First-principles data

Na2PtS2 in No. 36, (100) face, thickness t = 5.3 Å | r²SCAN+rVV10 | work function 4.36 eV
Nb8Mn5Fe3 in No. 221 | PBEsol | bulk modulus 230 GPa
B2PSb in No. 160, (11-20) face, thickness t = 6.9 Å | rSCAN | electron affinity 4.76 eV
Heusler TiCo2Al in Fm-3m, Cr substituting for Co, 1 in 16 | r2SCAN | density of states within about 0.4 eV of the Fermi level 0.352 states/eV per atom | spin polarisation near the Fermi level 81.09 % | net spin moment of the cell 11 μB | largest spin moment on one atom 2.642 μB
Heusler TaNi2Ga, (110) face, thickness t = 10.4 Å | HSE06 | work function 4.52 eV
CrPtPdNi in No. 22, W replacing Cr, on 1 of 8 sublattice sites | r2SCAN (remark: doubtful) | density of states within about 0.4 eV of the Fermi level 0.886 states/eV per atom | spin polarisation near the Fermi level 10.71 % | net spin moment of the cell 1.652 μB | largest spin moment on one atom 3.159 μB
CsHgBrI2 in No. 11, (010) face, thickness t = 6.7 Å | v2-sregTM | electron affinity 3.53 eV
MnFeAl2, thin (110)-oriented layer, ≈8 Å thick, Al → In substitution at the outermost Al sites | vdW-DF-C09 | work function 4.01 eV